DFT results

At the DD-PBE0 level, the chlorine-on-oxygen substitutional defect in InGaZnO<sub>4</sub> (amorphous, low density, 5.24 g/cm³) (mean across sites, E<sub>F</sub> at CBM, reservoirs ½Cl<sub>2</sub> and ½O<sub>2</sub>) (remark: a learned potential made the glass; not checked against measurements) shows an energy required to form the defect in charge state +1 of 2.09 eV.
According to optB88-vdW//rev-vdW-DF2, atomic H adsorbed on Ru(0001) precovered with 9.8 F per nm² (1.02 nm² cell) (remark: the same calculation in rev-vdW-DF2 missed its lab check on clean surfaces) has a H<sub>2</sub>(g)-referenced formation energy of -0.36 eV and a change in adsorption energy relative to the clean surface (positive = weaker binding) of 0.20 eV.